- Ta5Ni13Pd2 (I4/m), (001) surface: RPBE O adsorption energy (RPBE) -1.49 eV
- (111) MnRh$_2$O$_4$ surface (Fd$\bar{3}$m, cubic): RPBE O adsorption energy (RPBE) 0.95 eV, E$_{ads}$ of CO (RPBE) -2.15 eV, O adsorption energy minus CO adsorption energy (RPBE) 3.11 eV
- K$_2$MgAu$_9$ (Pmmm, orthorhombic): RPBE (remark: +1.76 eV on another face) O adsorption energy (RPBE) 1.25 eV
- (112) PdAu surface (I4$_1$/amd, tetragonal), slab: large: RPBE O adsorption energy (RPBE) 2.06 eV, E$_{ads}$ of OH (RPBE) 1.02 eV, O adsorption energy minus OH adsorption energy (RPBE) 1.04 eV
- (001) Nb$_2$N$_3$ surface (P$\bar{4}$m2, tetragonal), slab: large: RPBE O adsorption energy (RPBE) 1.15 eV
- FePd (C2/m), (001) surface, slab: large: RPBE O adsorption energy (RPBE) 1.05 eV
- (001) TiV$_5$W$_3$Ag surface (Cmme, orthorhombic): RPBE O adsorption energy (RPBE) 1.99 eV
- (110) Ir$_2$Be$_2$Zn surface (I4/mmm, tetragonal): RPBE O adsorption energy (RPBE) -0.29 eV
- (10$\bar{1}$0) Ti$_4$SiN$_3$ surface (P6$_3$/mmc, hexagonal): RPBE O adsorption energy (RPBE) -1.35 eV
- Li2Co5O10 (C2/m), (001) surface: RPBE (remark: relaxed again to a volume 10% larger than its try's) O adsorption energy (RPBE) 3.40 eV
- Sc$_3$HfP$_4$ (Cmmm, orthorhombic), slab: large: RPBE O adsorption energy (RPBE) 0.39 eV
- (001) La$_{10}$Os$_7$Ir$_3$Si$_{10}$ surface (P$\bar{4}$m2, tetragonal): RPBE O adsorption energy (RPBE) -1.69 eV